First-principles data

Ga₅PtSc₃ in P-62m, No. 189, (10-10) facet, 11.4 Å film | DFT-r2SCAN | work function: 3.80 eV
CuZnOS in P3m1, (11-20) surface, 8.3 Å film | DFT-PBEsol | work function: 5.71 eV